With PBE, we obtain for SiGe (space group R3m) (remark: doubtful) a mean electronic relative permittivity of 14.85 and a long-wavelength refractive index (mean over directions) of 3.854.

With PET-OMat-S (machine-learned potential), we obtain for MoSiC₂ (space group P6₃mc) ((10-10)-plane biaxial strain: +2%) an energy relative to the unstrained cell of 10.59 meV/atom and a mean in-plane stress, positive in tension of 7.409 GPa.

Calculations on MgF₂ (space group Pa-3) with PBE (remark: doubtful) yield a hole mass (harmonic mean over directions) of 3.051 m_e.

Calculations on CdI2-type TiTe₂ with LDA yield a density of states within about 0.2 eV of the Fermi level of 0.457 states/eV per atom and a mean Fermi velocity of 4.529 10⁵ m/s.

With r²SCAN, we obtain for AuCu3-type YSn₃ (space group Pm-3m) a mean Fermi velocity of 7.611 10⁵ m/s.

With PBEsol, we obtain for AlBN₂ (space group P3m1) a lowest optical phonon at the zone centre (negative if imaginary) of 301.4 cm⁻¹ and a mean electronic relative permittivity of 4.941.

With PBE+U, we obtain for Cd₃Co₃B₄O₁₂ (space group R3) a volume of 12.3 Å³ per atom.

With MACE-MPA-0 (machine-learned potential), we obtain for Bi₂Ga₂Al₂S₉ (space group Pbam) an energy of formation of -0.60 eV per atom.